Simulation summary

Formula	Case	Theory	Remark	Zn 2p chemical shift in binding energy, referenced to the average of all Zn sites in the defect-free film [eV]
amorphous In-Ga-Zn oxide (In:Ga:Zn = 2:1:1)	Zn atom (neighbours O at 1.89, 1.93 and 2.08 Å; H at 1.72 Å; nearest metal In at 2.93 Å; 1.72 Å from the defect) at an O vacancy holding two H (charge +2; as one H on metal and a hydroxyl; the missing O was bonded to 3 In and 1 Zn; nearest metals Zn at 1.8 Å, In at 2.1 Å, In at 2.4 Å, In at 2.4 Å and Ga at 3.8 Å)	HSE06 ΔSCF on r²SCAN geometries	not checked against measurements; a learned potential made the glass; without the cell's charged background, about 0.2 eV higher per unit of positive charge	0.46
amorphous Ga-Zn-O with Ga:Zn = 2:1	Zn atom (neighbours O at 1.93, 1.93, 1.95 and 2.15 Å; nearest metal Zn at 3.02 Å), pristine structure from quench run 2	HSE06 ΔSCF on r²SCAN geometries	not checked against measurements; a learned potential made the glass	-0.12
amorphous In-Ga-Zn oxide (In:Ga:Zn = 5:1:3)	Zn atom (neighbours O at 2.04, 2.05, 2.05, 2.07 and 2.23 Å; nearest metal In at 3.20 Å), defect-free, quenched sample 2	LAK ΔSCF on r²SCAN geometries	not checked against measurements; a learned potential made the glass	-0.24
low-density a-InGaZnO₄ (ρ = 4.75 g/cm³)	Zn atom (neighbours O at 1.89, 1.92, 2.00 and 2.05 Å; nearest metal Ga at 2.99 Å), pristine structure from quench run 5	HSE06 ΔSCF on r²SCAN geometries	not checked against measurements; a learned potential made the glass	-0.20
amorphous In-Ga-Zn oxide (In:Ga:Zn = 2:1:3)	Zn atom (neighbours O at 1.89, 1.90, 1.98 and 2.16 Å; nearest metal Zn at 3.00 Å), defect-free, quenched sample 1	HSE06 ΔSCF on r²SCAN geometries	not checked against measurements; a learned potential made the glass	-0.05
a-In–Ga–Zn–O with cation ratio In:Ga:Zn = 1:3:2	Zn atom (neighbours O at 1.97, 2.04, 2.08 and 2.16 Å; nearest metal Ga at 3.15 Å; 3.43 Å from the defect) at interstitial H (charge +1; as a hydroxyl; nearest metals Ga at 2.4 Å, In at 2.7 Å, In at 2.7 Å, Ga at 3.0 Å and Zn at 3.3 Å)	HSE06 ΔSCF on r²SCAN geometries	not checked against measurements; a learned potential made the glass; without the cell's charged background, about 0.2 eV higher per unit of positive charge	0.53
amorphous Ga-Zn oxide (Ga:Zn = 1:5)	Zn atom (with a share of the trapped electrons; neighbours O at 2.00, 2.00 and 2.18 Å; nearest metal Zn at 2.41 Å; 2.6 Å from the defect) at interstitial H (charge -1; as a hydroxyl; nearest metals Zn at 2.5 Å, Zn at 2.5 Å, Zn at 2.6 Å, Zn at 2.6 Å and Zn at 3.1 Å)	r²SCAN ΔSCF	not checked against measurements; a learned potential made the glass; metals trap two of the electrons, and in HSE06 such forms are almost never as stable as charge +1; includes a lasting rearrangement of the glass; without the cell's charged background, about 0.2 eV higher per unit of positive charge	-0.30
a-In–Ga–Zn–O with cation ratio In:Ga:Zn = 3:1:2	Zn atom (neighbours O at 1.92, 1.98 and 2.03 Å; H at 1.71 Å; nearest metal In at 2.88 Å; 1.71 Å from the defect) at an O vacancy holding one H (charge +1; as H on metal; the missing O was bonded to 2 In, 1 Ga and 1 Zn; nearest metals Zn at 2.0 Å, In at 2.1 Å, Ga at 2.3 Å, In at 2.5 Å and Zn at 3.2 Å)	LAK ΔSCF on r²SCAN geometries	not checked against measurements; a learned potential made the glass; without the cell's charged background, about 0.2 eV higher per unit of positive charge	0.58
a-In–Ga–Zn–O with cation ratio In:Ga:Zn = 4:2:3	Zn atom (neighbours O at 1.92, 1.98, 2.13 and 2.29 Å; H at 1.69 Å; nearest metal Ga at 2.99 Å; 1.69 Å from the defect) at interstitial H (charge -1; as H on metal; nearest metals Zn at 1.7 Å, In at 2.0 Å, Ga at 2.5 Å, Zn at 3.0 Å and In at 3.1 Å)	HSE06 ΔSCF on r²SCAN geometries	not checked against measurements; a learned potential made the glass; usually not the lowest form at this charge; includes a lasting rearrangement of the glass; without the cell's charged background, about 0.2 eV higher per unit of positive charge	-0.07
a-In–Ga–Zn–O with cation ratio In:Ga:Zn = 1:1:2	Zn atom (neighbours O at 2.02, 2.10, 2.15 and 2.27 Å; H at 1.69 Å; nearest metal In at 3.01 Å; 1.69 Å from the defect) at an O vacancy holding two H (charge 0; as two H on metals; the missing O was bonded to 1 In and 3 Zn; nearest metals Zn at 1.8 Å, In at 2.1 Å, Zn at 2.1 Å, Zn at 2.6 Å and Zn at 3.5 Å)	LAK ΔSCF on r²SCAN geometries	not checked against measurements; a learned potential made the glass	0.35
amorphous In-Zn-O with In:Zn = 1:5	Zn atom (neighbours O at 1.90, 1.96 and 2.03 Å; H at 1.66 Å; nearest metal Zn at 2.71 Å; 1.66 Å from the defect) at interstitial H (charge -1; as H on metal; nearest metals Zn at 1.7 Å, Zn at 1.9 Å, In at 2.5 Å, Zn at 2.6 Å and Zn at 2.7 Å)	HSE06 ΔSCF on r²SCAN geometries	not checked against measurements; a learned potential made the glass; usually not the lowest form at this charge; without the cell's charged background, about 0.2 eV higher per unit of positive charge	-0.40
a-In–Ga–Zn–O with cation ratio In:Ga:Zn = 1:1:4	Zn atom (with a share of the trapped electrons; neighbours O at 1.96, 2.05 and 2.18 Å; nearest metal Zn at 2.57 Å; 1.5 Å from the defect) at an O vacancy (charge 0; the missing O was bonded to 1 In and 3 Zn; nearest metals Zn at 1.5 Å, Zn at 1.7 Å, In at 1.9 Å, Zn at 2.5 Å and Zn at 3.6 Å)	r²SCAN ΔSCF	not checked against measurements; a learned potential made the glass	0.12